Simulation summary

* Ru(0001) with a quarter monolayer of atomic oxygen adsorbed at hcp hollows in a (2×2) arrangement, surface O atom (bonded to 3 Ru, and to Al of the adsorbate; 0.1 Å above the adsorbate-free surface's top heavy atom) beside intact adsorbed AlMeCl2, adsorbed at an areal density of 0.99/nm²: RPBE ΔSCF on r2SCAN+rVV10 geometries (remark: its lab check passed, but had no case like this) O 1s BE (vs. E_F, one-point calibration to experiment) 530.82 eV
* α-cristobalite SiO₂ (101) with silanol number α_OH = 4.9 nm⁻² (single silanols), O atom (in C3H11AlNO3; bonded to 2 O) of the adsorbed product of the step O-AlH2(NMe3)* + O3 → O-AlH(NMe3)(OOOH)* (earlier: AlH3(NMe3) binds at O-H and loses H as H2), adsorbed at an areal density of 0.61/nm²: PBEsol ΔSCF on r2SCAN+rVV10 geometries (remark: its lab check passed, but had no case like this; the product may have lower forms; less sure, as electrons probably drifted into a level that the hole pulls down) O 1s core ionization energy (relative to the vacuum level of the surface with no adsorbate, calibrated using one experimental peak) 541.68 eV, O 1s binding energy shift relative to the substrate peak 3.74 eV
* hydroxylated anatase TiO2(001), with 4.7 terminal OH per nm², O atom (bonded to H and C; donating an H bond to O) of intact adsorbed EtCOOH, coverage 0.78 per nm²: HSE06 ΔSCF on r2SCAN+rVV10 geometries (remark: the real surface's full reconstruction is left out) O 1s core ionization energy (relative to the vacuum level of the surface with no adsorbate, calibrated using one experimental peak) 538.52 eV, O 1s binding energy shift relative to the substrate peak 2.76 eV
* W(001)/o-Hf₀.₅Zr₀.₅O₂/W(001) capacitor with an excess of 6.0 O/nm², O atom (bonded to 2 Zr at 2.11 to 2.18 Å and 1 W at 2.11 Å; 1.8 Å from the defect's centre; 2.0 Å into the orthorhombic Hf0.5Zr0.5O2 from the electrode's outer plane that the polarization points towards) at an O vacancy (2.1 Å into the orthorhombic Hf0.5Zr0.5O2 from the electrode's outer plane that the polarization points towards) in a stack: LAK ΔSCF on r2SCAN geometries (remark: atoms' shifts narrowly missed their lab check; one small model of the interface; the stack has a lower, rebuilt form; the oxide's binding energies are probably too high) O 1s core-electron binding energy (CEBE) from the Fermi level, with one-line calibration to experiment 530.34 eV
* W(110)/a-HfO₂/W(110) stack with 6.2 extra O atoms per nm², O atom (bonded to 4 Hf at 2.08 to 2.50 Å; 2.6 Å from the defect's centre; 3.7 Å into the amorphous HfO2 from the electrode's outer plane) at interstitial O (1.4 Å outside the electrode's outer plane) in a stack: LAK ΔSCF on r2SCAN geometries (remark: atoms' shifts narrowly missed their lab check; one small model of the interface; the stack has a lower, rebuilt form; the oxide's binding energies are probably too high) O 1s core-electron binding energy (CEBE) from the Fermi level, with one-line calibration to experiment 531.41 eV
* GaAs(110) surface with every topmost Ga capped by one OH and every topmost As by one H, surface O atom (bonded to Ga, and to W of the adsorbate; 0.1 Å below the adsorbate-free surface's top heavy atom) beside the adsorbed product of the step O-H* + WF6 → O-WF5* + HF, adsorbed at an areal density of 0.74/nm²: PBEsol ΔSCF on r2SCAN+rVV10 geometries (remark: its lab check passed, but had no case like this; the surface is metastable, as it has a lower form; the product may have lower forms; less sure, as electrons probably drifted into a level that the hole pulls down) O 1s core ionization energy (relative to the vacuum level of the surface with no adsorbate, calibrated using one experimental peak) 536.44 eV
* amorphous HfO₂ with a surface OH density of 6.7 nm⁻², surface O atom (bonded to 2 Hf, and to Ta of the adsorbate; 1.0 Å below the adsorbate-free surface's top heavy atom) beside the adsorbed product of the step O-H* + Ta(NtBu)(NEt2)3 → O-Ta(NtBu)(NEt2)2* + HNEt2, adsorbed at an areal density of 0.84/nm²: r2SCAN ΔSCF on r2SCAN+rVV10 geometries (remark: its lab check passed, but had no case like this; one small patch, and a learned potential made the glass; the product may have lower forms) O 1s core ionization energy (relative to the vacuum level of the surface with no adsorbate, calibrated using one experimental peak) 534.59 eV, O 1s binding energy shift relative to the substrate peak 0.24 eV, O 1s CLS in the initial-state approximation, relative to the substrate peak 0.14 eV, final-state component of the O 1s CLS (referenced to the substrate line) 0.10 eV
* clean β-Ga₂O₃(010) surface, O atom (in CHO2; bonded to C, and to Ga of the surface; one of 2 alike) of reacted HCOOH (split into CHO2 (on Ga) and H (on O)), adsorbed at an areal density of 0.73/nm²: r2SCAN ΔSCF on r2SCAN+rVV10 geometries (remark: its lab check passed, but had no case like this; the surface is metastable, as it has a lower form; other products may be lower) O 1s core ionization energy (relative to the vacuum level of the surface with no adsorbate, calibrated using one experimental peak) 538.90 eV, O 1s binding energy shift relative to the substrate peak 2.56 eV, O 1s CLS in the initial-state approximation, relative to the substrate peak 1.51 eV, final-state component of the O 1s CLS (referenced to the substrate line) 1.05 eV
* amorphous SiO2 between TiN(001) electrodes with 1.7 more O per nm², O atom (bonded to 1 Si at 1.59 Å and 1 Ti at 1.88 Å with an angle of 148°; 3.2 Å from the defect's centre; 2.1 Å into the amorphous SiO2 from the electrode's outer plane) at O on N's site (in the electrode's outer plane) in a stack: LAK ΔSCF on r2SCAN geometries (remark: atoms' shifts narrowly missed their lab check; one small model of the interface; the oxide's binding energies are probably too high) O 1s core-electron binding energy (CEBE) from the Fermi level, with one-line calibration to experiment 531.03 eV
* hydroxylated (111) surface of bixbyite-type In₂O₃ with a bridging OH coverage of 3.4 nm⁻², surface O atom (bonded to In, and to Sn of the adsorbate; accepting an H bond from O; 0.7 Å above the adsorbate-free surface's top heavy atom) beside the adsorbed product of the step O-H* + Sn(NMe2)4 → O-Sn(NMe2)3* + HNMe2, adsorbed at an areal density of 0.56/nm²: r2SCAN ΔSCF on r2SCAN+rVV10 geometries (remark: its lab check passed, but had no case like this; the product may have lower forms) O 1s core ionization energy (relative to the vacuum level of the surface with no adsorbate, calibrated using one experimental peak) 534.11 eV, O 1s binding energy shift relative to the substrate peak 0.24 eV, O 1s CLS in the initial-state approximation, relative to the substrate peak -0.06 eV, final-state component of the O 1s CLS (referenced to the substrate line) 0.30 eV
* Mo(110)/a-Al₂O₃/Mo(110) stack with 6.2 extra O atoms per nm², O atom (bonded to 1 Al at 1.77 Å and 3 Mo at 2.08 to 2.22 Å; 3.2 Å from the defect's centre; 1.3 Å outside the electrode's outer plane) at C on O's site (0.9 Å outside the electrode's outer plane) in a stack: r2SCAN ΔSCF (remark: atoms' shifts narrowly missed their lab check; one small model of the interface; the stack has a lower, rebuilt form; includes a wider rearrangement of the stack; atoms move off their sites; the oxide's binding energies are probably too high) O 1s core-electron binding energy (CEBE) from the Fermi level, with one-line calibration to experiment 531.18 eV
* hydroxylated monoclinic ZrO₂(-111) surface (4.5 bridging OH/nm²), surface O atom (bonded to 2 Zr; 0.4 Å below the adsorbate-free surface's top heavy atom) beside the adsorbed product of the step O-H* + (O)2Zr(C5H5)(NMe2)* → (O)3Zr(C5H5)* + HNMe2 (earlier: ZrCp(NMe2)3 binds at O-H and loses NMe2 as HNMe2, then the grafted group loses NMe2 as HNMe2 to another O-H), adsorbed at an areal density of 0.75/nm²: HSE06 ΔSCF on r2SCAN+rVV10 geometries (remark: its lab check passed, but had no case like this; the product may have lower forms) O 1s core ionization energy (relative to the vacuum level of the surface with no adsorbate, calibrated using one experimental peak) 533.60 eV, O 1s binding energy shift relative to the substrate peak -1.03 eV
* pristine rhodium (111) substrate, O atom (in C5H7O2; bonded to C, and to Rh of the surface) of the adsorbed product of the step Cu(acac)2 → Cu(acac)* + acac*, adsorbed at an areal density of 1.01/nm²: r2SCAN ΔSCF on r2SCAN+rVV10 geometries (remark: its lab check passed, but had no case like this; the product may have lower forms) O 1s BE (vs. E_F, one-point calibration to experiment) 530.20 eV
* amorphous Ta2O5 with 4.7 OH per nm², O atom (in C8H20N2OTa; bonded to H and Ta) of the adsorbed product of the step O-Ta(NtBu)(NEt2)2* + H2O → O-Ta(NtBu)(NEt2)(OH)* + HNEt2 (earlier: Ta(NtBu)(NEt2)3 binds at O-H and loses NEt2 as HNEt2), coverage 0.79 per nm²: PBEsol ΔSCF on r2SCAN+rVV10 geometries (remark: its lab check passed, but had no case like this; one small patch, and a learned potential made the glass; the surface is metastable, as it has a lower form; the product may have lower forms) O 1s core ionization energy (relative to the vacuum level of the surface with no adsorbate, calibrated using one experimental peak) 536.95 eV, O 1s binding energy shift relative to the substrate peak 1.60 eV
* clean (110)-oriented InP surface, O atom (bonded to P of the surface; accepting an H bond from O) of reacted H2O2 (split into O (on P) and H2O (on In)), adsorbed at an areal density of 0.68/nm²: HSE06 ΔSCF on r2SCAN+rVV10 geometries (remark: its lab check passed, but had no case like this; other products may be lower) O 1s core ionization energy (relative to the vacuum level of the surface with no adsorbate, calibrated using one experimental peak) 534.52 eV
* pristine silver (111) substrate, O atom (in ClMoO2; bonded to Mo, and to Ag of the surface) of the adsorbed product of the step MoO2Cl2 → MoO2Cl* + Cl*, adsorbed at an areal density of 0.87/nm²: PBEsol ΔSCF on r2SCAN+rVV10 geometries (remark: its lab check passed, but had no case like this; the product may have lower forms) O 1s BE (vs. E_F, one-point calibration to experiment) 530.16 eV
* hydroxylated w-ZnO(0001) with a bridging OH coverage of 5.6 nm⁻², surface O atom (bonded to H and 2 Zn; accepting an H bond from O; 0.2 Å above the adsorbate-free surface's top heavy atom) beside the adsorbed product of the step O-InEt2* + H2O → O-InEt(OH)* + C2H6 (earlier: InEt3 binds at O-H and loses Et as C2H6), adsorbed at an areal density of 0.92/nm²: PBEsol ΔSCF on r2SCAN+rVV10 geometries (remark: its lab check passed, but had no case like this; the slab has an unscreened polarization field; the slab's own field lowers the top's lines by roughly 0.2 eV against the substrate's; the product may have lower forms) O 1s core ionization energy (relative to the vacuum level of the surface with no adsorbate, calibrated using one experimental peak) 534.58 eV, O 1s binding energy shift relative to the substrate peak 1.06 eV
* Ir(111) slab with a p(2×2) array of O adatoms in threefold fcc positions (¼ monolayer), O atom (in OS; bonded to S) of reacted SOCl2 (split into ClOS (on Ir and O) and Cl (on Ir)), adsorbed at an areal density of 0.98/nm²: r2SCAN ΔSCF on r2SCAN+rVV10 geometries (remark: other products may be lower) O 1s BE (vs. E_F, one-point calibration to experiment) 530.70 eV
* hydroxylated hexagonal La₂O₃(0001) with a surface OH concentration of 10.0 × 10¹⁴ cm⁻², surface O atom (bonded to 2 La, and to Zr of the adsorbate; 0.2 Å below the adsorbate-free surface's top heavy atom) beside the adsorbed product of the step O-Zr(NMe2)3* + H2O → O-Zr(NMe2)2(OH)* + HNMe2 (earlier: Zr(NMe2)4 binds at O-H and loses NMe2 as HNMe2), adsorbed at an areal density of 0.83/nm²: HSE06 ΔSCF on r2SCAN+rVV10 geometries (remark: its lab check passed, but had no case like this; one of several forms of this termination; the surface is metastable, as it has a lower form; the product may have lower forms; a little less sure, as it converged slowly) O 1s core ionization energy (relative to the vacuum level of the surface with no adsorbate, calibrated using one experimental peak) 532.35 eV
* Si(100)-(2×1), with one OH and one H on each dimer, and every OH on the same side of the row, surface O atom (bonded to H and Si, and to Ga of the adsorbate; 0.1 Å below the adsorbate-free surface's top heavy atom) beside the adsorbed product of the step O-H* + GaMe3 → O-GaMe2* + CH4, coverage 0.85 per nm²: PBEsol ΔSCF on r2SCAN+rVV10 geometries (remark: its lab check passed, but had no case like this; the surface is metastable, as it has a lower form; the product may have lower forms) O 1s core ionization energy (relative to the vacuum level of the surface with no adsorbate, calibrated using one experimental peak) 537.33 eV
* pristine cobalt (0001) substrate, O atom (bonded to C, and to 3 Co of the surface) of intact adsorbed CF3COOH, adsorbed at an areal density of 1.19/nm²: r2SCAN ΔSCF on r2SCAN+rVV10 geometries (remark: its lab check passed, but had no case like this) O 1s BE (vs. E_F, one-point calibration to experiment) 531.08 eV
* pristine copper (111) substrate, O atom (in C10H14CuO4; bonded to C and Cu; one of 2 alike) of the adsorbed product of the step Cu(acac)2 → Cu(acac)* + acac*, adsorbed at an areal density of 1.14/nm²: RPBE ΔSCF on r2SCAN+rVV10 geometries (remark: its lab check passed, but had no case like this; the product may have lower forms) O 1s BE (vs. E_F, one-point calibration to experiment) 530.88 eV
* uncovered, distorted (100) face of TaN in its cubic phase, O atom (bonded to C, and to Ta of the surface) of intact adsorbed EtCOOH, adsorbed at an areal density of 0.65/nm²: RPBE ΔSCF on r2SCAN+rVV10 geometries (remark: its lab check passed, but had no case like this; the thin slab distorts; the surface is metastable, as it has a lower form; the slab is probably too thin, so it may be 0.4 eV off; at best metastable, as a reacted form is lower) O 1s BE (vs. E_F, one-point calibration to experiment) 531.77 eV
* amorphous InGaZnO4 with 6.9 OH per nm², O atom (in C6H15O3Ti; bonded to C and Ti, and to Ga of the surface) of the adsorbed product of the step O-Ti(OiPr)3* + H2O → O-Ti(OH)(OiPr)2* + iPrOH (earlier: Ti(OiPr)4 binds at O-H and loses OiPr as iPrOH), coverage 0.86 per nm²: PBEsol ΔSCF on r2SCAN+rVV10 geometries (remark: its lab check passed, but had no case like this; one small patch, and a learned potential made the glass; the surface is metastable, as it has a lower form; the product may have lower forms) O 1s core ionization energy (relative to the vacuum level of the surface with no adsorbate, calibrated using one experimental peak) 536.56 eV, O 1s binding energy shift relative to the substrate peak 1.91 eV
* bare TiN(111), ending in Ti, O atom (bonded to 3 Ti of the surface; one of 4 alike) of reacted RuO4 (split into Ru (on Ti) and 4 × O (on Ti)), adsorbed at an areal density of 1.08/nm²: r2SCAN ΔSCF on r2SCAN+rVV10 geometries (remark: its lab check passed, but had no case like this; other products may be lower) O 1s BE (vs. E_F, one-point calibration to experiment) 530.18 eV
* AlN(0001) with its top Al layer fully capped by OH and H₂O in a 3:1 ratio, surface O atom (bonded to 2 H and Al; donating an H bond to Cl, donating an H bond to O; level with the adsorbate-free surface's top heavy atom) beside reacted HCl (split into Cl (with no bond to the surface) and H (on O)), adsorbed at an areal density of 1.00/nm²: PBEsol ΔSCF on r2SCAN+rVV10 geometries (remark: its lab check passed, but had no case like this; the slab has an unscreened polarization field; the surface is metastable, as it has a lower form; the slab's own field lowers the top's lines by roughly 0.55 eV against the substrate's; other products may be lower) O 1s core ionization energy (relative to the vacuum level of the surface with no adsorbate, calibrated using one experimental peak) 537.67 eV
* clean (111)-oriented Cu₂O surface, surface O atom (bonded to H and 3 Cu; 0.1 Å below the adsorbate-free surface's top heavy atom) beside reacted HBr (split into Br (on Cu) and H (on O)), adsorbed at an areal density of 0.81/nm²: r2SCAN ΔSCF on r2SCAN+rVV10 geometries (remark: its lab check passed, but had no case like this; another termination may be more stable; the surface is metastable, as it has a lower form; includes a rearrangement of the slab; other products may be lower) O 1s core ionization energy (relative to the vacuum level of the surface with no adsorbate, calibrated using one experimental peak) 537.90 eV, O 1s binding energy shift relative to the substrate peak 2.17 eV, O 1s CLS in the initial-state approximation, relative to the substrate peak 1.05 eV, final-state component of the O 1s CLS (referenced to the substrate line) 1.12 eV
* pristine CoSi₂(111) terminated by a complete Si–Co–Si triple layer, O atom (bonded to C; one of 7 alike) of intact adsorbed Co2(CO)8, adsorbed at an areal density of 0.91/nm²: RPBE ΔSCF on r2SCAN+rVV10 geometries (remark: its lab check passed, but had no case like this; at best metastable, as a reacted form is lower; a charge-transfer final state, so the main line may lie higher) O 1s BE (vs. E_F, one-point calibration to experiment) 533.06 eV
* GaN(0001) with its top Ga layer fully capped by OH and H₂O in a 3:1 ratio, surface O atom (bonded to H and Ga, and to Zn of the adsorbate; donating an H bond to O; level with the adsorbate-free surface's top heavy atom; one of 3 alike) beside the adsorbed product of the step O-H* + ZnEt2 → O-ZnEt* + C2H6, adsorbed at an areal density of 0.95/nm²: HSE06 ΔSCF on r2SCAN+rVV10 geometries (remark: its lab check passed, but had no case like this; the slab has an unscreened polarization field; the surface is metastable, as it has a lower form; the slab's own field lowers the top's lines by roughly 0.2 eV against the substrate's; the product may have lower forms) O 1s core ionization energy (relative to the vacuum level of the surface with no adsorbate, calibrated using one experimental peak) 536.29 eV
* Al₂O₃ (amorphous) between the (111) faces of two platinum electrodes, O atom (bonded to 3 Al at 1.83 to 1.91 Å; 4.1 Å into the amorphous Al2O3 from the electrode's outer plane) in a stack: PBEsol ΔSCF on r2SCAN geometries (remark: atoms' shifts narrowly missed their lab check; one small model of the interface; the oxide's binding energies are probably too high) O 1s core-electron binding energy (CEBE) from the Fermi level, with one-line calibration to experiment 530.05 eV
* TaN(001)/a-SiO₂/TaN(001) MIM structure with 4.0 added oxygen atoms per nm², O atom (bonded to 1 Si at 1.60 Å and 1 Ta at 1.88 Å with an angle of 176°; 3.1 Å from the defect's centre; 1.8 Å into the amorphous SiO2 from the electrode's outer plane) at O on N's site (in the electrode's outer plane) in a stack: r2SCAN ΔSCF (remark: atoms' shifts narrowly missed their lab check; one small model of the interface; the oxide's binding energies are probably too high) O 1s core-electron binding energy (CEBE) from the Fermi level, with one-line calibration to experiment 530.97 eV
* pristine tantalum (110) substrate, O atom (in C5MoO5; bonded to C; one of 2 alike) of the adsorbed product of the step Mo(CO)6 → Mo(CO)5* + CO*, adsorbed at an areal density of 0.81/nm²: r2SCAN ΔSCF on r2SCAN+rVV10 geometries (remark: its lab check passed, but had no case like this; the product may have lower forms; a charge-transfer final state, so the main line may lie higher) O 1s BE (vs. E_F, one-point calibration to experiment) 532.32 eV